Task: estimate the r2SCAN ΔSCF on r2SCAN+rVV10 geometries result for a surface Hf atom (bonded to 6 O, and to N of the adsorbate; 0.8 Å below the adsorbate-free surface's top heavy atom) beside intact adsorbed SiH3(NiPr2) on clean monoclinic HfO2(-111) slab (at a coverage of 0.76/nm²) (remark: its lab check passed, but had no case like this; its calibration, in a metal, may not carry over; at best metastable, as a reacted form is lower; less sure for a transition metal in a compound).
Answer: core-level Hf 4f7/2 binding energy (from the vacuum level of the adsorbate-free surface, calibrated to one measured line) 21.53 eV